A neutral tantalum-site vacancy (VTa) in ordered Ta0.4Nb0.6Ru [No. 10] (periodic cell with 30 atoms) was studied in DFT-LDA, where its density of states within about 0.4 eV of the Fermi level equals 0.728 states/eV per atom. The (001) facet of MgAgBi [No. 129] (20.6 Å thick) was studied in DFT-LDA (remark: doubtful: it includes the strain energy of another functional's geometry), where its surface energy equals 0.44 J/m².